Computed values

Q: What does CCSD(T)//ωB97X-D3(BJ) give for the gas-phase ion-pair formation e⁻ + Mg(allyl)2 → Mg(allyl)⁺ + allyl⁻ + e⁻ (remark: not checked against measurements)?
A: The thermochemical threshold energy at 0 K is 8.39 eV.

Q: What does B2GP-PLYP-D3(BJ)//ωB97X-D3(BJ) give for the ReCl2 + Cl⁻ channel of DEA to gaseous ReCl3 (remark: not checked against measurements)?
A: The thermochemical threshold energy at 0 K is -0.17 eV.

Q: What does B2GP-PLYP-D3(BJ)//ωB97X-D3(BJ) give for the gas-phase ion-pair formation e⁻ + RuMeCl → RuMe⁺ + Cl⁻ + e⁻ (remark: not checked against measurements; a ground state's spin is unsure)?
A: The thermochemical threshold energy at 0 K is 7.55 eV.

Task: estimate the r2SCAN-D4//ωB97X-D3(BJ) result for the polar dissociation of an isolated IrH2Cl2 molecule to IrH2Cl⁺ and Cl⁻ by electron impact (remark: not checked against measurements).
Answer: thermochemical threshold energy at 0 K 9.07 eV

Task: estimate the B2GP-PLYP-D3(BJ)//ωB97X-D3(BJ) result for the gas-phase electron-impact dissociative ionization SiF(OH) + e⁻ → F⁺ + Si(OH) + 2e⁻ (remark: not checked against measurements).
Answer: thermochemical threshold energy at 0 K 23.84 eV

Task: estimate the r2SCAN-D4//ωB97X-D3(BJ) result for the gas-phase dissociative ionization e⁻ + SnCpMe3 → SnMe3⁺ + Cp + 2 e⁻ (remark: not checked against measurements).
Answer: thermochemical threshold energy at 0 K 8.66 eV

Q: What does ωB97M-V//ωB97X-D3(BJ) give for CF3⁻ formation through loss of neutral HOCO in DEA to gaseous CF3COOH (parent molecule: trifluoroacetic acid) (remark: not checked against measurements)?
A: The thermochemical threshold energy at 0 K is 2.10 eV.

Task: estimate the PBE0-D3(BJ)//ωB97X-D3(BJ) result for the gas-phase dissociative electron attachment e⁻ + ZnMe(SH) → ZnMe⁻ + SH (remark: not checked against measurements).
Answer: thermochemical threshold energy at 0 K 2.90 eV

Task: estimate the PBE0-D3(BJ)//ωB97X-D3(BJ) result for the polar dissociation of an isolated InHI molecule to InI⁺ and H⁻ by electron impact (remark: not checked against measurements).
Answer: thermochemical threshold energy at 0 K 8.99 eV

Task: estimate the B2GP-PLYP-D3(BJ)//ωB97X-D3(BJ) result for the AlFI + I⁻ channel of DEA to gaseous AlFI2 (remark: not checked against measurements).
Answer: thermochemical threshold energy at 0 K 0.47 eV

Q: What does B2GP-PLYP-D3(BJ)//ωB97X-D3(BJ) give for the gas-phase electron-impact dissociative ionization CrO2(OH)2 + e⁻ → O⁺ + CrO(OH)2 + 2e⁻ (remark: not checked against measurements; the double hybrid and the other functionals disagree; spin-contaminated)?
A: The thermochemical threshold energy at 0 K is 19.67 eV.

Task: estimate the r2SCAN-D4//ωB97X-D3(BJ) result for the gas-phase dissociative electron attachment e⁻ + TaMeCl → TaCl + CH3⁻ (remark: not checked against measurements; includes a large, rough spin-orbit shift; a ground state's spin is unsure).
Answer: thermochemical threshold energy at 0 K 3.32 eV

Task: estimate the ωB97M-V//ωB97X-D3(BJ) result for the gas-phase dissociative electron attachment e⁻ + SnH3Et → SnH3 + C2H5⁻ (remark: not checked against measurements).
Answer: thermochemical threshold energy at 0 K 2.97 eV

Task: estimate the PBE0-D3(BJ)//ωB97X-D3(BJ) result for the gas-phase dissociative ionization e⁻ + ZnClBr → ZnBr + Cl⁺ + 2 e⁻ (remark: not checked against measurements).
Answer: thermochemical threshold energy at 0 K 17.26 eV

Q: What does r2SCAN-D4//ωB97X-D3(BJ) give for the gas-phase dissociative ionization e⁻ + MoCl5(NMe3) → MoCl5 + NMe3⁺ + 2 e⁻ (remark: not checked against measurements)?
A: The thermochemical threshold energy at 0 K is 8.30 eV.

Q: What does r2SCAN-D4//ωB97X-D3(BJ) give for the gas-phase dissociative ionization e⁻ + IrO2(OH) → IrO2⁺ + OH + 2 e⁻ (remark: not checked against measurements)?
A: The thermochemical threshold energy at 0 K is 14.26 eV.

Q: What does ωB97M-V//ωB97X-D3(BJ) give for the gas-phase electron–WOF collision process yielding the WO⁺ fragment ion, a neutral F atom and 2 free electrons (remark: not checked against measurements)?
A: The thermochemical threshold energy at 0 K is 13.84 eV.

Task: estimate the ωB97M-V//ωB97X-D3(BJ) result for the gas-phase dissociative electron attachment e⁻ + PhCHO → Ph⁻ + HCO (parent molecule: benzaldehyde) (remark: not checked against measurements).
Answer: thermochemical threshold energy at 0 K 3.10 eV

Q: What does r2SCAN-D4//ωB97X-D3(BJ) give for the gas-phase dissociative electron attachment e⁻ + GaCl(NEtMe) → GaCl⁻ + NEtMe (remark: not checked against measurements)?
A: The thermochemical threshold energy at 0 K is 0.52 eV.

Q: What does CCSD(T)//ωB97X-D3(BJ) give for dissociative electron capture by gaseous GeH2F to give GeH2⁻ and atomic fluorine (remark: not checked against measurements)?
A: The thermochemical threshold energy at 0 K is 3.13 eV.

Task: estimate the r2SCAN-D4//ωB97X-D3(BJ) result for the gas-phase dissociative ionization e⁻ + AsH(CF3) → AsH⁺ + CF3 + 2 e⁻ (remark: not checked against measurements).
Answer: thermochemical threshold energy at 0 K 12.19 eV

Q: What does ωB97M-V//ωB97X-D3(BJ) give for the gas-phase dissociative ionization e⁻ + Rh(C5Me5)(CO) → Rh(C5Me5)⁺ + CO + 2 e⁻ (remark: not checked against measurements; a ground state's spin is unsure)?
A: The thermochemical threshold energy at 0 K is 7.45 eV.

Task: estimate the CCSD(T)//ωB97X-D3(BJ) result for the gas-phase dissociative electron attachment e⁻ + TeCl(NHMe) → TeCl⁻ + NHMe (remark: not checked against measurements).
Answer: thermochemical threshold energy at 0 K -0.11 eV

Q: What does ωB97M-V//ωB97X-D3(BJ) give for the gas-phase electron–GeI4 collision process yielding the GeI3⁺ fragment ion, a neutral I atom and 2 free electrons (remark: not checked against measurements)?
A: The thermochemical threshold energy at 0 K is 9.85 eV.